First-principles data

With DFT-PBE, we obtain for Mg3SbAs (C2/m) a density of 3.696 g/cm³, a mean distance to the nearest neighbour of 2.738 Å, a lattice constant a of 15.90 Å, a lattice constant b of 4.483 Å, a lattice constant c of 7.675 Å and a β of the conventional cell of 117.7 °.

With DFT-PBEsol, we obtain for Cu4ZrPd3 (Im-3m) a density of 10.01 g/cm³, a mean distance to the nearest neighbour of 2.616 Å, a lattice constant a of 6.041 Å, a mean distance from Zr to its 8 nearest neighbours of 2.616 Å and a mean distance from Pd to its 8 nearest neighbours of 2.616 Å.

Calculations on HfZrS3O (Amm2) with DFT-PBE yield a density of 5.329 g/cm³, a mean distance to the nearest neighbour of 2.328 Å, a lattice constant a of 3.567 Å, a lattice constant b of 8.700 Å, a lattice constant c of 7.670 Å and a mean distance from O to its 3 nearest neighbours of 2.128 Å.

Calculations on MgCd2ZnHg2O6 (Cm) with DFT-PBEsol yield a density of 7.480 g/cm³, a mean distance to the nearest neighbour of 2.063 Å, a lattice constant a of 13.08 Å, a lattice constant b of 3.445 Å, a lattice constant c of 8.269 Å and a β of the conventional cell of 104.7 °.